We ran r2SCAN meta-GGA on an added helium atom in amorphous WSi₂ (in one cell, at the highest saddle of the easiest endless path, with nearby atoms W 1.81, Si 2.23, W 2.38 Å away) (remark: a learned potential made the glass; no mode is imaginary here, as the unstable one also moves the host) and found that its vibrational frequency of He in the fixed host (lowest of three modes) is 271 cm⁻¹, its vibrational frequency of He in the fixed host (middle of three modes) is 627 cm⁻¹ and its vibrational frequency of He in the fixed host (highest of three modes) is 838 cm⁻¹. When the aqueous cleavage of the Si-O bond of Si(OH)3-OB(OH)2 (a cluster model of borosilicate glass) by water (helped by NH3) (3 further explicit waters, etchant at 1 mol/L, associative path) is calculated with r2SCAN-D4/SMD//B3LYP-D4 (remark: this method missed its lab check; the change with temperature is unreliable), the log10 of the Eyring rate per bond in s⁻¹ (80 °C, 1 mol/L of etchant) is 4.4. We ran r2SCAN with a full core hole on the O atom (of those within 4 Å) whose 1s level changes most at an O vacancy (charge 0) in amorphous InGaO_x (In/Ga = 3/1) (remark: such values missed their lab check; a learned potential made the glass; some sites may ionize in a larger cell; some sites aren't minima in HSE06; some sites include a lasting rearrangement of the glass) and found that its onset of the O K-edge absorption (where the cross-section reaches 0.25 Mb, with 1 eV broadening, calibrated to ZnO's measured peak, mean over 28 sites) is 531.40 eV, its onset of the O K-edge absorption (where the cross-section reaches 0.25 Mb, with 1 eV broadening, calibrated to ZnO's measured peak, lowest of 28 sites) is 529.87 eV, its onset of the O K-edge absorption (where the cross-section reaches 0.25 Mb, with 1 eV broadening, calibrated to ZnO's measured peak, highest of 28 sites) is 532.19 eV, its scatter (1σ) of the onset of the O K-edge absorption (over 28 sites) is 0.48 eV, its onset of the O K-edge absorption (where the cross-section reaches 0.25 Mb, with 1 eV broadening, calibrated to ZnO's measured peak, mean over the 10 sites where it's bonded to 2 In and 1 Ga) is 531.46 eV and its onset of the O K-edge absorption (where the cross-section reaches 0.25 Mb, with 1 eV broadening, calibrated to ZnO's measured peak, mean over the 3 sites where it's bonded to 2 In and 2 Ga) is 531.65 eV. When a vdW bilayer of In₂Te₃ with α-In₂Se₃-type layers stacked AcBbA BcCaB and their four-coordinate sides in contact (registry given bottom first, anions in caps) is calculated with rev-vdW-DF2 with spin-orbit coupling (remark: not checked against measurements; a layer's own planes slip at some shifts, so it may keep its form only by symmetry), the valence band maximum relative to the vacuum above (at Γ) is -5.465 eV, the share of the valence band maximum on layer 1 from the bottom is 1 %, the share of the valence band maximum on layer 2 from the bottom is 99 %, the conduction band minimum relative to the vacuum above (at Γ) is -5.209 eV, the share of the conduction band minimum on layer 1 from the bottom is 49 % and the share of the conduction band minimum on layer 2 from the bottom is 51 %. When WCl₅ on a fluorinated β-Ga₂O₃(010) slab with 2.9 terminal and 8.7 bridging F per square nanometre (molecularly adsorbed at 0.73 per nm²) is calculated with ωB97M-V//r2SCAN+rVV10 (remark: not checked against measurements; the surface is metastable, as it has a lower form; at best metastable, as a reacted form is lower in r2SCAN+rVV10; a bond of the surface opens), the adsorption energy (negative if bound) is -2.35 eV. When gaseous B(iPr)3 (name: triisopropylborane) is calculated with binary-encounter-Bethe (BEB) theory on G0W0 levels//ωB97X-D3(BJ) (remark: not checked against measurements), the electron energy at the peak of the ionization cross section is 72 eV. When AsGaIn≡As• near Al₂O₃ on As-terminated In₀.₅Ga₀.₅As(001) (1.4 Å into the In0.5Ga0.5As from interface 2, the lower As-terminated (001) face of In0.5Ga0.5As against Al2O3, total charge 0, reaction: As-H + H′2 → As-H′ + HH′) is calculated with RPBE (remark: one path at one site in one model; an end point may not be fully relaxed; the path dips below its start; not checked against measurements), the energy of the initial state relative to the neutral passivated site alone and H2 in the gas is 0.47 eV. We ran r2SCAN molecular dynamics on the recoil ejection of AlO from the surface of initially bare Al(111), then modified (added O: 7.3 per nm²) (kick along the outward normal to the group AlO as a whole with ligands that it shared with its neighbours, which has 8 Al-Al, 1 Al-O and 2 O-Al bonds to the surface and whose Al lies 0.70 Å below the highest atom, 0.83 nm² cell at 0 K, one trajectory after a recoil of 11.66 eV) and found that its gain in potential energy (at 7.49 fs) is 0.92 eV, its gain in potential energy (at 15.02 fs) is 2.09 eV, its gain in potential energy (at 22.64 fs) is 3.33 eV, its gain in potential energy (at 32.08 fs) is 4.73 eV, its gain in potential energy (at 43.81 fs) is 5.70 eV and its gain in potential energy (at 56.53 fs) is 6.27 eV.